[HSE06] α-Al2O3 [R-3c], Ni(i) center, overall spin moment 1 μB when the defect charge is +3, 2 μB when it is +2 (remark: the carrier changes its orbital on the way; such barriers missed their lab check, and real ones can be far lower): classical thermal barrier for hole capture from the 1D configuration-coordinate model, starting charge state +2 = 0.12 eV, Marcus activation energy for hole capture by the defect in charge state +2 = 0.13 eV
[HISS] hexagonal GaN, B(Ga)–Ca(Ga), overall spin moment 1 μB when the defect charge is 0, 0 μB when it is -1 (remark: such barriers missed their lab check, and real ones can be far lower): classical thermal barrier for electron capture from the 1D configuration-coordinate model, starting charge state 0 = 1.00 eV, Marcus barrier for electron capture in charge state 0 = 0.88 eV, classical thermal barrier for hole capture from the 1D configuration-coordinate model, starting charge state -1 = 0.19 eV, Marcus activation energy for hole capture by the defect in charge state -1 = 0.15 eV
[HSE06] InGaZnO4 [P2/m], N(O)–V(Zn), ordered cations, on the O site with 3 In + 1 Zn neighbours (mean 2.12 Å), after electron capture on the O site with 2 Ga + 2 Zn neighbours (mean 1.99 Å), spin 0 μB at +3 and 1 μB at +2 (remark: it has rearranged away from the named sites; the same atoms are lower as another defect; from an extrapolated curve; such barriers missed their lab check, and real ones can be far lower): classical thermal barrier for electron capture from the 1D configuration-coordinate model, starting charge state +3 = 0.00 eV, Marcus barrier for electron capture in charge state +3 = 0.00 eV, Marcus activation energy for hole capture by the defect in charge state +2 = 0.00 eV
[DD-r2SCAN] 4H-SiC [P63mc], As on Si's site next to vanadium (V, which isn't a vacancy) on Si's site, on the hexagonal site of Si and the quasi-cubic site of Si, net spin 0 μB at charge +2 and 1 μB at charge +1 (remark: the pair isn't bound at some charges; such barriers missed their lab check, and real ones can be far lower): classical thermal barrier for hole capture from the 1D configuration-coordinate model, starting charge state +1 = 0.10 eV, Marcus activation energy for hole capture by the defect in charge state +1 = 0.09 eV
[r²SCAN] molybdenite (MoS2) [P63/mmc], H(i) center, overall spin moment 1 μB when the defect charge is 0, 0 μB when it is -1 (remark: from an extrapolated curve; such barriers missed their lab check, and real ones can be far lower): classical thermal barrier for electron capture from the 1D configuration-coordinate model, starting charge state 0 = 0.01 eV
[HISS] rutile TiO2 [P42/mnm], Hg(Ti) center, total spin moment of 0 μB in the 0 charge state and 1 μB in the -1 charge state, with a metastable structure in the 0 charge state (remark: one charge is never the lowest (negative U); depends on the cell's size; the host also self-traps holes; such barriers missed their lab check, and real ones can be far lower): classical thermal barrier for hole capture from the 1D configuration-coordinate model, starting charge state -1 = 0.00 eV, Marcus activation energy for hole capture by the defect in charge state -1 = 0.00 eV
[HISS] hexagonal La2O3 [P-3m1], N on O's site, net spin 0 μB at charge +1 and 1 μB at charge 0, in a metastable form at charge 0 (remark: one charge is never the lowest (negative U); such barriers missed their lab check, and real ones can be far lower): classical thermal barrier for electron capture from the 1D configuration-coordinate model, starting charge state +1 = 0.01 eV, Marcus barrier for electron capture in charge state +1 = 0.01 eV
[r²SCAN] wurtzite ZnO [P63mc], P on O's site, net spin 1 μB at charge +2 and 0 μB at charge +1 (remark: one charge is never the lowest (negative U); the spin is unsure; such barriers missed their lab check, and real ones can be far lower): classical thermal barrier for electron capture from the 1D configuration-coordinate model, starting charge state +2 = 0.02 eV, Marcus barrier for electron capture in charge state +2 = 0.02 eV, classical thermal barrier for hole capture from the 1D configuration-coordinate model, starting charge state +1 = 0.07 eV, Marcus activation energy for hole capture by the defect in charge state +1 = 0.06 eV